Na_In in bixbyite indium sesquioxide (indium site of C2 point symmetry, uncharged defect) was studied in HSE06 (partly with r²SCAN force constants) + T-matrix and Boltzmann transport (remark: the same calculation in r2SCAN missed its lab check), where its lattice contribution to the thermal conductivity at room temperature with 1 × 10¹⁷ defects per cm³ equals 12.8 W/mK, its phononic thermal conductivity at room temperature with 1 × 10¹⁸ defects per cubic centimeter equals 12.7 W/mK, its kL (300 K, defect conc. 1e19 cm⁻³) equals 12.5 W/mK, its lattice thermal conductivity at room temperature for a defect concentration of 1 × 10²⁰ cm⁻³ equals 10.6 W/mK and its phononic thermal conductivity at room temperature with 1 × 10²¹ defects per cubic centimetre equals 6.16 W/mK.

Within HSE06 (partly with r²SCAN force constants) + T-matrix and Boltzmann transport, Ca_Ga in wurtzite gallium(III) nitride (P6₃mc) (direction-averaged, q = -1, n_def = 1e20 cm⁻³, carrier-phonon scattering not included) (remark: the same calculation in r2SCAN missed its lab check on dopants that give free carriers; the defect's scattering is probably a little low) is found to have a κ_lat at room temperature with the defect modeled as a pure force-constant perturbation of 127 W/mK.

Within HSE06 (partly with r²SCAN force constants) + T-matrix and Boltzmann transport, H on P's site in zinc-blende GaP (F-43m) (neutral, H relaxed off the site, like an interstitial beside a vacancy, 1e20 defects/cm³) (remark: the same calculation in r2SCAN missed its lab check) is found to have a lattice thermal conductivity at room temperature with defect scattering from the mass difference only of 98.9 W/mK and a κ_lat at room temperature with the defect modeled as a pure force-constant perturbation of 30.6 W/mK.

Within r²SCAN + T-matrix and Boltzmann transport, Feᵢ in B3 aluminium arsenide (neutral charge state, spin moment 2 μB, defect density 1×10²⁰ cm⁻³) (remark: this method missed its lab check; leaves out scattering by the defect's spin or reorientation) is found to have a lattice thermal conductivity at room temperature with defect scattering from force-constant changes only (defect mass neglected) of 70.7 W/mK.

Pt_Al in wurtzite aluminium nitride (P6₃mc) (charge state 0, 3 unpaired spins, defect concentration 1e20 cm⁻³, isotropic average) was studied in r²SCAN + T-matrix and Boltzmann transport (remark: this method missed its lab check; leaves out scattering by the defect's spin or reorientation), where its lattice thermal conductivity at room temperature with defect scattering from the mass difference only equals 120 W/mK and its κ_lat at room temperature with the defect modeled as a pure force-constant perturbation equals 184 W/mK.

Feᵢ in 4H-carborundum (polytype 4H, defect charge +2, defect conc. 1E20/cm3, excl. free-carrier scattering, directional avg.) was studied in PBEsol (partly with r²SCAN force constants) + T-matrix and Boltzmann transport (remark: the same calculation in r2SCAN missed its lab check on dopants that give free carriers; the defect's scattering is probably a little low), where its lattice thermal conductivity (T = 300 K, boundary mean free path Λb = 20 nm) equals 23.6 W/mK, its lattice thermal conductivity (T = 300 K, boundary mean free path Λb = 100 nm) equals 50.8 W/mK and its lattice thermal conductivity (T = 300 K, boundary mean free path Λb = 1000 nm) equals 102 W/mK.

Within r²SCAN + T-matrix and Boltzmann transport, a vacancy on In's site in zinc-blende InAs (F-43m) (charge -3, no free-carrier scattering) (remark: this method missed its lab check on dopants that give free carriers; the defect's scattering is probably a little low; the host's gap nearly or wholly closes in this functional; a lower structure may have been missed; this charge state may not be the stable one) is found to have a lattice contribution to the thermal conductivity at room temperature with 1 × 10¹⁷ defects per cm³ of 24.1 W/mK, a phononic thermal conductivity at room temperature with 1 × 10¹⁸ defects per cubic centimeter of 23.3 W/mK, a kL (300 K, defect conc. 1e19 cm⁻³) of 18.3 W/mK, a lattice thermal conductivity at room temperature for a defect concentration of 1 × 10²⁰ cm⁻³ of 8.88 W/mK and a phononic thermal conductivity at room temperature with 1 × 10²¹ defects per cubic centimetre of 3.40 W/mK.

Se_Ge in zinc-blende GeSi (ordered model, q = +2, n_def = 1×10²⁰ cm⁻³, without phonon-carrier scattering) was studied in PBEsol (partly with r²SCAN force constants) + T-matrix and Boltzmann transport (remark: the same calculation in r2SCAN missed its lab check on dopants that give free carriers; from a small supercell, whose images affect the defect strongly; the real, disordered material conducts heat much less well), where its lattice thermal conductivity (T = 300 K, boundary mean free path Λb = 20 nm) equals 8.62 W/mK, its lattice thermal conductivity (T = 300 K, boundary mean free path Λb = 100 nm) equals 21.3 W/mK and its lattice thermal conductivity (T = 300 K, boundary mean free path Λb = 1000 nm) equals 46.8 W/mK.

Within PBEsol (partly with r²SCAN force constants) + T-matrix and Boltzmann transport, H_O in monoclinic zirconium oxide (P2₁/c) (threefold-coordinated O site, +1 charge state, free-carrier scattering neglected, defect concentration 1×10²⁰ cm⁻³, directionally averaged) (remark: the same calculation in r2SCAN missed its lab check on dopants that give free carriers; the defect's scattering is probably a little low; the host's anharmonic force constants fit less well than usual) is found to have a lattice thermal conductivity (T = 300 K, boundary mean free path Λb = 20 nm) of 4.91 W/mK, a lattice thermal conductivity (T = 300 K, boundary mean free path Λb = 100 nm) of 7.17 W/mK and a lattice thermal conductivity (T = 300 K, boundary mean free path Λb = 1000 nm) of 9.36 W/mK.

La_In in ZnInGaO₄ (IGZO) (R3m) (ordered structure, neutral charge state, defect concentration 1×10²⁰ cm⁻³) was studied in HSE06 (partly with r²SCAN force constants) + T-matrix and Boltzmann transport (remark: the same calculation in r2SCAN missed its lab check; the real, disordered material conducts heat much less well), where its lattice thermal conductivity perpendicular to the c axis at room temperature equals 24.8 W/mK and its lattice thermal conductivity along the c axis at room temperature equals 17.6 W/mK.

Within PBEsol (partly with r²SCAN force constants) + T-matrix and Boltzmann transport, Pd_Al in α-aluminium oxide (R-3c) (direction-averaged, q = +1, n_def = 1e20 cm⁻³, carrier-phonon scattering not included) (remark: the same calculation in r2SCAN missed its lab check on dopants that give free carriers) is found to have a lattice thermal conductivity at room temperature with defect scattering from the mass difference only of 28.8 W/mK.

Sn_In in ZB indium(III) phosphide (q = +1, n_def = 1 × 10²⁰ cm⁻³, no scattering by free carriers) was studied in PBEsol (partly with r²SCAN force constants) + T-matrix and Boltzmann transport (remark: the same calculation in r2SCAN missed its lab check on dopants that give free carriers; the defect's scattering is probably a little low), where its κ_lat at room temperature with the defect modeled as a pure force-constant perturbation equals 41.7 W/mK.